We ran HSE on HfO₂, tetragonal, S.G. P42/nmc, 25% of cation sites occupied by Ge (stress-free, Hf₂₄Ge₈O₆₄ SQS supercell, one configuration) (remark: the same calculation in r2SCAN+rVV10 missed its lab check; the tetragonal cell is distorted, and is tetragonal only on average; the cell is held, and may deform if free) and found that its average clamped static dielectric constant is 24.9, its lowest eigenvalue of the clamped static dielectric tensor is 16.3, its second-largest principal static permittivity at constant strain is 25.8 and its greatest principal value of the static relative permittivity tensor at zero strain change is 32.5.